Simulation summary

Calculations on neutral oxygen at an interstitial site in cubic Sc2PdCu (Fm-3m) (32 atoms/cell) with MS0 yield an electronic density of states near the Fermi level (within about 0.4 eV) of 0.607 states/eV per atom.

Calculations on trigonal NaLiCuF6(11-20) surface (P312) (5.0 Å thick film) with HSE06 yield an ionisation energy of 10.35 eV.

Calculations on potassium-site thallium in cubic K2LiCrF6 (Fm-3m) (1 out of 8) with PBEsol+DMFT yield a maximum long-time d-shell magnetic moment in the paramagnetic phase of 2.931 μ_B and a largest equal-time local magnetic moment of any d shell of 3.014 μ_B.

Calculations on a neutral Ge interstitial in Sr3GeO (Imma) (30-atom cell, from the pure elements) with PBEsol yield an E_f of 1.22 eV.

With optB88-vdW, we obtain for tellurium-site phosphorus (site 2 of 7) in trigonal HfPd3Te7Se (P3m1) (1 out of 21) an electronic density of states near the Fermi level (within about 0.4 eV) of 0.449 states/eV per atom.

Calculations on a neutral In vacancy (site 2 of 3) in In3Ga5P7As (Cm) (32-atom cell) with r²SCAN yield an average nearest-neighbor outward relaxation at the defect site of -0.129 angstrom and a largest atomic shift in the host crystal of 0.370 angstrom.

With vdW-DF-cx, we obtain for trigonal Nb3VN4 (P3m1) an electronic density of states near the Fermi level (within about 0.4 eV) of 0.504 states/eV per atom.

With PBEsol, we obtain for monoclinic CaBiO2Cl(001) surface (P21/m) (14.9 Å thick film) a specific surface energy of 0.67 J/m².

Calculations on the (110) surface of HfZr2Ag (P4/mmm) (11.1 Å film) with HSE12s yield a work function of 3.81 eV.

Calculations on strontium-site barium (8-fold site) in orthorhombic SrHfO3 (Cmcm) (1 out of 8) with HSE06 yield a calculated largest E_g near the Fermi energy of 5.562 eV and a calculated HOMO-LUMO energy gap ΔE_HL of 5.562 eV. Experiment gives undoped SrHfO3 (cubic perovskite, Pm-3m) a band gap of 6.1 eV.

With AM05, we obtain for tellurium-site phosphorus (site 1 of 6) in monoclinic MgCd4HgTe6 (Cm) (1 out of 18) (remark: doubtful: it includes the strain energy of another functional's geometry) an energy of substitution of 1.47 eV.

Calculations on tetragonal BaZnSe2(101) surface (P42/m) (8.5 Å thick film) with LDA yield an electron affinity (EA) of 2.95 eV.

Calculations on monoclinic Fe2IrRh6 (C2/m) with r²SCAN yield an electronic density of states near the Fermi level (within about 0.2 eV) of 1.127 states/eV per atom, a near-E_F spin polarization of 20.21 % and a max. atomic spin moment m_s of 3.167 μ_B.

With SCAN, we obtain for monoclinic K2CdGeSe3S (Cm) (remark: doubtful: it includes the strain energy of another functional's geometry) a ΔE_f of -0.95 eV atom⁻¹.

Calculations on tetragonal TiNb2CN2(110) surface (I4/mmm) (8.7 Å thick film) with HSE06 yield an electronic density of states near the Fermi level (within about 0.2 eV) of 0.310 states/eV per atom.

With r²SCAN, we obtain for Ca3Ga4Si2 (C2/m) a smallest interatomic separation of 2.392 angstrom.